Simulation summary

Calculations on matlockite-type bismuthyl bromide (ε = +1.5% along [100], all other strain components zero) with optB88-vdW yield a lowest Γ-point phonon frequency excluding acoustic modes (imaginary reported as negative) of 46.46 cm^-1.
With PET-OMAD-S (machine-learned potential), we obtain for Hg₂SSe (space group No. 8) a lowest Γ-point phonon frequency excluding acoustic modes (imaginary reported as negative) of 16.54 cm^-1.